Computed values

r2SCAN predicts that strontium monoxide [F-43m] (lattice parameters set to BaO values) has a total (electronic + ionic) dielectric constant of 9. Experiment gives unstrained SrO (Fm-3m) a static permittivity of 13.3 (273 K, at 2 MHz). PBEsol predicts that ordered ScTe₀.₅Se₀.₅ [P-6m2] (uniaxially strained by +4.5% along [0001], zero transverse strain) has an electronic density of states near the Fermi level (within about 0.2 eV) of 0.858 states/eV per atom, a Fermi velocity averaged over the Fermi surface of 2.833 10⁵ m/s, a direction-averaged ωp of 3.033 eV, a ħω_p,ab of 2.939 eV, a free-carrier plasma energy in the c direction of 3.212 eV and a ρ × λ (directional average) of 18.21 10⁻¹⁶ Ω m². r2SCAN gives Hg2SSe [P-4m2] a lattice parameter along the a axis of 4.279 Å, a lattice parameter c of 6.064 Å, a ρ of 7.661 g cm⁻³, an average nearest-neighbour interatomic distance of 2.601 Å and an average bond length from Hg to its 4 closest atoms of 2.623 Å. PBEsol predicts that AlY₂N₃ [Immm] has a calculated smallest valence-to-conduction band gap at the same k-point of 1.065 eV. N12 predicts that Al2BAs3 [P3m1] (-1% uniaxial strain along [0001]) has an energy relative to the unstrained structure of 1.129 meV/atom and a uniaxial stress (tension positive) of -1.816 GPa. PBEsol gives ordered Mg₀.₂₅Zn₀.₇₅Se [R3m] a volume of 23 Å3/atom. r2SCAN gives o-hafnium dioxide [Pca2₁] (ε_[010] = -1%, uniaxial) an energy relative to the unstrained structure of 1.261 meV/atom and a uniaxial stress (tension positive) of -3.447 GPa. r2SCAN predicts that AuNiTaTi [P4mm] has a ρλ figure of merit for basal-plane transport of 10.84 10⁻¹⁶ Ω m² and a ρ0λ along c of 22.14 10⁻¹⁶ Ω m². EAM (force field) predicts that PdWTi₂ [P4/mmm] (remark: without LO-TO splitting) has an ω_max(Γ) of 248 cm^-1. r2SCAN predicts that yttrium sulfofluoride [Pnma] (biaxially strained by -3% in the (001) plane, cell otherwise fixed) has a lowest zone-center optical phonon frequency (negative if imaginary) of 41.66 cm^-1, an average high-frequency dielectric constant of 4.285 and a long-wavelength index of refraction (isotropic average) of 2.070. PBEsol predicts that PtCs₂Cl₂Br₂ [Pmm2] has a Voigt–Reuss–Hill shear modulus of 6.18 GPa, a VRH Young's modulus of 15.48 GPa, a Poisson's ratio from the Hill-averaged bulk and shear moduli of 0.253, a longitudinal sound velocity vl (polycrystalline) of 2.081 km/s and a transverse elastic wave velocity in the polycrystal of 1.197 km/s. LDA gives Ta₃HfP₄ [Pm-3m] a heat of formation of -0.7 eV/atom. HSE06 gives Hf4C2AsSe [P-6m2] (remark: doubtful: it includes the strain energy of another functional's geometry) a heat of formation of -1.2 eV/atom. r2SCAN predicts that Ti3SnO8 [C222] has a transverse elastic wave velocity in the polycrystal of 3.527 km/s and a Debye temperature (elastic) of 515.6 K. MS1 gives Ge3SeTe2 [C2/c] (remark: doubtful: it includes the strain energy of another functional's geometry) a heat of formation of -0.1 eV/atom. r2SCAN predicts that SnPbLi₂S₂Se₂ [C2] (remark: doubtful) has a hole effective mass mh* harmonically averaged over directions of 0.572 m0. PET-MAD-S 1.6 (machine-learned potential) predicts that Ga₄BAs₅ [I-4] has a lowest zone-center optical phonon frequency (negative if imaginary) of 103.5 cm^-1, a lattice thermal conductivity at 300 K, averaged over x, y and z of 26.99 W/mK, a κ_lat ⊥ c at 300 K of 27.62 W/mK, a c-axis phonon thermal conductivity κph at T = 300 K of 25.71 W/mK and a directionally averaged lattice thermal conductivity at 300 K without isotope scattering of 27.53 W/mK. r²SCAN+SOC predicts that CuFeN [P4/nmm] (at p = 12 GPa) has a total magnetic moment per atom of 1.1 μB per atom. PBEsol predicts that PdS2F [C2221] has a heat of formation of -0.6 eV/atom. LDA predicts that SnCaSe₂ [P4/mmm] has a volume of 25 Å3/atom. PBEsol predicts that LiHSe [Cc] has an average high-frequency dielectric constant of 3.735 and a long-wavelength index of refraction (isotropic average) of 1.933. r2SCAN predicts that ordered GaP₀.₇₅As₀.₂₅ [P3m1] ((11-20) in-plane biaxial strain of +1%) (remark: without LO-TO splitting) has an ω_max(Γ) of 374 cm^-1. G0W0+BSE predicts that Li7TaO6 [R3] (-2.4% uniaxial strain along [0001]) has an Eb (lowest direct exciton) of 1.870 eV, an energy of the lowest optically active exciton of 5.273 eV and a n at 589 nm including e–h interaction of 1.903. PBEsol predicts that AuCuRuV [Pmmm] (remark: doubtful) has a Fermi velocity averaged over the Fermi surface of 2.709 10⁵ m/s. PBEsol predicts that AlB2-type vanadium diboride (ε_[0001] = +3%, uniaxial) has an electronic density of states near the Fermi level (within about 0.2 eV) of 0.438 states/eV per atom, a Fermi velocity averaged over the Fermi surface of 4.662 10⁵ m/s, an energy relative to the unstrained structure of 9.454 meV/atom and a uniaxial stress (tension positive) of 13.22 GPa. MACE-MPA-0 (machine-learned potential) predicts that InScO3 [Imma] (remark: without LO-TO splitting) has an ω_max(Γ) of 635 cm^-1. PBEsol gives Ga₅N₂As₂Sb [R3m] a heat of formation of 0.0 eV/atom. PBEsol predicts that WVCN [Pm] (lattice parameters set to TaWCN values) (remark: doubtful) has an electron-phonon coupling strength λ of 0.076 and an electron mean free path at 300 K of 23.23 nm. AM05 predicts that AgSr₂LiP₂ [P-6m2] has a heat of formation of -0.9 eV/atom. PBEsol predicts that HgPb₆STe₆ [R3m] has a heat of formation of -0.3 eV/atom. r²SCAN-L gives VPtGa2 [P4/mmm] a heat of formation of -0.3 eV/atom. optPBE-vdW gives W₂VZrN₂ [Amm2] (lattice parameters set to ZrTiW₂N₂ values) a calculated VBM–CBM gap of 0.0 eV.